Simulation summary

According to harmonic transition-state theory on rev-vdW-DF2, the surface reaction between RuCl(CO)3* and AlH3Cl* giving RuHCl(CO)3* and AlH2Cl* on ruthenium (0001) (remark: this method missed its lab check on barriers; only an estimate, as no saddle converged) has a log10 of the forward rate constant in s⁻¹ at 200 °C, per site at unit coverages of 1.1, a log10 of the forward rate constant in s⁻¹ at 300 °C, per site at unit coverages of 3.3 and a log10 of the forward rate constant in s⁻¹ at 400 °C, per site at unit coverages of 4.8. According to harmonic transition-state theory on r2SCAN+rVV10//rev-vdW-DF2, the reaction CH3Cl* → CH3* + Cl* on Mo(111) (remark: the same calculation in rev-vdW-DF2 missed its lab check on barriers) has a 200 °C forward rate constant, log10(k/s⁻¹) of 10.3, a 300 °C forward rate constant, log10(k/s⁻¹) of 10.6, a 400 °C forward rate constant, log10(k/s⁻¹) of 10.8, a lg(k_rev/s⁻¹) at 300 °C, site-normalised, unit coverages of -12.6 and a log10 γ at 300 °C, γ = reaction probability per gas-surface collision of 0.0. At the harmonic transition-state theory on r2SCAN+rVV10//rev-vdW-DF2 level, the reaction Rh(acac)3* → Rh(CH3C(O)CHC(CH2)O)(acac)2* + H* on Rh(211) (acac: acetylacetonate) (remark: the same calculation in rev-vdW-DF2 missed its lab check on barriers; the slab's lower magnetic state isn't used) shows a 200 °C forward rate constant, log10(k/s⁻¹) of 11.2, a 300 °C forward rate constant, log10(k/s⁻¹) of 11.3, a 400 °C forward rate constant, log10(k/s⁻¹) of 11.3, a lg(k_rev/s⁻¹) at 300 °C, site-normalised, unit coverages of -8.3 and a log10 γ at 300 °C, γ = reaction probability per gas-surface collision of 0.0. At the harmonic transition-state theory on r2SCAN+rVV10//rev-vdW-DF2 level, CCHCH(C)O* → CCHCHC* + O* on Ir(211) (remark: the same calculation in rev-vdW-DF2 missed its lab check on barriers) shows a 200 °C forward rate constant, log10(k/s⁻¹) of 8.0, a 300 °C forward rate constant, log10(k/s⁻¹) of 9.0, a 400 °C forward rate constant, log10(k/s⁻¹) of 9.7 and a lg(k_rev/s⁻¹) at 300 °C, site-normalised, unit coverages of -0.8.